{"formula": "Mg2CdFeO4", "sg": "P4/mmm", "case": "at 10 GPa", "xc": "PBEsol", "relative volume change [%]": -7.451}
{"formula": "tetragonal ordered Ba0.5Sr0.5TiO3", "sg": "P4/mmm, no. 123", "case": "pressure: 3 GPa", "xc": "PBE", "relative volume change [%]": -1.717}
{"formula": "tetragonal Hf2Ti2VN5", "sg": "I4/mmm, no. 139", "case": "pressure: 16 GPa", "xc": "PBEsol", "relative volume change [%]": -4.886}
{"formula": "PdPb2", "sg": "I4/mcm", "case": "at 1.5 GPa", "xc": "PBEsol", "relative volume change [%]": -1.758}
{"formula": "tetragonal InGeSbTe4", "sg": "I-4m2, no. 119", "case": "pressure: 8 GPa", "xc": "PBEsol", "relative volume change [%]": -12.16}
{"formula": "tetragonal Ca2BiTaO6", "sg": "I4/m, no. 87", "case": "pressure: 8 GPa", "xc": "LDA", "relative volume change [%]": -4.777}
{"formula": "trigonal NaLiNbO2", "sg": "P3m1, no. 156", "case": "pressure: 5 GPa", "xc": "PBE", "relative volume change [%]": -7.102}
{"formula": "tetragonal Sr2FeVO6", "sg": "P4/mmm, no. 123", "case": "pressure: 16 GPa", "xc": "PBEsol", "relative volume change [%]": -7.415}
{"formula": "rhombohedral ordered LiTa0.5Nb0.5O3", "sg": "R-3, no. 148", "case": "pressure: 8 GPa", "xc": "PBE", "relative volume change [%]": -4.928}
{"formula": "tetragonal cesium superoxide", "case": "pressure: 0.5 GPa", "xc": "PBE", "relative volume change [%]": -2.607}
{"formula": "Te2MoO9", "sg": "P-3m1", "case": "at 15 GPa", "xc": "PBE", "relative volume change [%]": -6.621}
{"formula": "WMoO6", "sg": "P4/mmm", "case": "at 2.5 GPa", "xc": "r2SCAN", "relative volume change [%]": -1.005}
{"formula": "Ge5C3", "sg": "P3m1", "case": "at 4 GPa", "xc": "r2SCAN", "relative volume change [%]": -3.815}
{"formula": "Sr2CaHf2O7", "sg": "I4mm", "case": "at 1.5 GPa", "xc": "PBE", "relative volume change [%]": -1.049}
{"formula": "tetragonal Hg2PbP2", "sg": "P-4m2, no. 115", "case": "pressure: 6 GPa", "xc": "PBE", "relative volume change [%]": -8.361}
{"formula": "tetragonal CoCuAl2", "sg": "P4/mmm, no. 123", "case": "pressure: 8 GPa", "xc": "PBE", "relative volume change [%]": -4.960}